Calculated properties

[DFT (r2SCAN)] orthorhombic CsAgCl₂: r2SCAN electronic dielectric constant = 3.15
[HSE06 with spin-orbit coupling] CsPbH₃ [Pm-3m]: difference between the direct and fundamental band gaps (HSE06+SOC) = 0.03 eV, HSE06 band gap reduction due to spin-orbit coupling = -0.12 eV